First-principles data

magnesium cadmium tin selenide (MgCd2SnSe4) (Imm2, No. 44); r²SCAN+rVV10; 589 nm reflectivity 32.09 %; n at 589 nm 3.382; optical extinction coefficient at a wavelength of 589 nm 0.847; n at 193 nm 1.658; optical extinction coefficient at a wavelength of 193 nm 1.812
Fe5CoZn2 (Pbam); BEEF-vdW; 589 nm reflectivity 65.05 %; n at 589 nm 2.702; optical extinction coefficient at a wavelength of 589 nm 4.149; n at 193 nm 1.419; optical extinction coefficient at a wavelength of 193 nm 1.837
Mg-Ta-Os compound MgTaOs2 (P4/mmm, No. 123); r2SCAN; 589 nm reflectivity 44.21 %; n at 589 nm 4.281; optical extinction coefficient at a wavelength of 589 nm 1.675; n at 193 nm 1.737; optical extinction coefficient at a wavelength of 193 nm 3.016
Zr-Pt-Cu compound ZrPt6Cu (P4/mmm, No. 123), under 16 GPa pressure; optPBE-vdW; 589 nm reflectivity 58.92 %; n at 589 nm 4.500; optical extinction coefficient at a wavelength of 589 nm 3.684; n at 193 nm 1.312; optical extinction coefficient at a wavelength of 193 nm 1.898